DFT results

| Compound | Symmetry | Case | Functional | Remark | Smallest-magnitude principal value of the ⁶⁹Ga hyperfine tensor [MHz] | Intermediate-magnitude principal value of the ⁶⁹Ga hyperfine tensor [MHz] | Principal value of A(⁶⁹Ga) with the greatest magnitude [MHz] |
|---|---|---|---|---|---|---|---|
| wurtzite GaN | P63mc | substitutional Zn impurity at the Ga site neighboring a substitutional Fe impurity at the Ga site (Zn_Ga–Fe_Ga), charge -1, spin 5/2, about Cs symmetry, nucleus: Ga with 4 N at 1.91 to 1.96 Å, 3.16 Å from the atom with the most spin, mean of 2 alike | HSE06 | the isotropic part lacks core polarization | 6.99 | 7.72 | 11.3 |